RhK2CsF6 (R3m, #160)
functional: DFT-HSE06
calculated band gap: 4.7 eV

InHgPd2 (Fm-3m, #225)
functional: DFT-r2SCAN
density: 12.59 g/cm³
cohesive energy: 3.16 eV/atom
states at Fermi level: 0.35 per eV per atom

MnZnO3 (R3c, #161)
functional: r2SCAN+U
largest atomic moment: 2.68 μB
magnetisation: 0.73 T
lead of parallel spins over the best other order: 6 meV per magnetic atom

BrCl (P-1)
functional: r2SCAN+rVV10
volume: 30 Å³/atom

MnK2F5 (C2/m, #12)
functional: r2SCAN+U
volume: 18 Å³/atom

IrLi7 (Fm-3m, #225)
functional: DFT-r2SCAN
volume: 15 Å³/atom

SnHgNa2S4 (P-1, #2)
functional: DFT-r2SCAN
density: 4.65 g/cm³
energy above competing phases: 62 meV/atom
cohesive energy: 2.98 eV/atom

CuGdSi (P63/mmc, #194)
functional: DFT-PBE
formation energy: -0.7 eV/atom

alpha-GaAsO4
functional: DFT-PBE
density: 3.95 g/cm³
energy above competing phases: -82 meV/atom
cohesive energy: 4.49 eV/atom
measured: density = 4.2 g/cm³ (hexagonal, calculated from X-ray cell)

FeNiRbF6 (F-43m, #216)
functional: DFT-r2SCAN
calculated least direct gap: 2.64 eV

AsF (P21/m, #11)
functional: r2SCAN+rVV10
bulk modulus: 24 GPa

AlI3O9 (P63, #173)
functional: DFT-r2SCAN
density: 4.95 g/cm³
energy above competing phases: -49 meV/atom
cohesive energy: 3.40 eV/atom

Bi2MnBa2 (Ibam, #72)
functional: DFT-r2SCAN
calculated least direct gap: 0.86 eV

Rh2Mg2Ba (I4/mmm, #139)
functional: DFT-r2SCAN
formation energy: -0.3 eV/atom

Al12Tc (Im-3, #204)
functional: DFT-r2SCAN
volume: 16 Å³/atom

CsFeVSe4 (I-4)
functional: DFT-r2SCAN
volume: 30 Å³/atom